Computed values

compound & system & functional & remark & ΔE = E$_{final}$ − E$_{initial}$ [eV] \\
\hline
intact Hf–O bond close to the HfO$_{2}$/Ge(001) interface & 1.8 Å into the amorphous HfO2 from interface 1, the upper (001) face of Ge against HfO2, total charge 0, reaction: among the atoms of Hf-O + HF, a step that breaks O-Hf, O-Hf, O-Hf, O-Hf, Hf-O and O-H and forms O-Hf and O-H & DFT (r2SCAN) & one path at one site in one model; not checked against measurements & -0.56 \\
a Si dangling bond (backed by three C) near the interface of SiO2 on the polar faces of 4H-SiC & 0.8 Å into the 4H-SiC from interface 1, the Si face, (0001), of 4H-SiC against SiO2, total charge 0, reaction: among the atoms of Si-H + H2S, a step that breaks Si-H and S-H and forms Si-H, Si-S and O-H & DFT (r2SCAN) & one path at one site in one model; not checked against measurements & 0.98 \\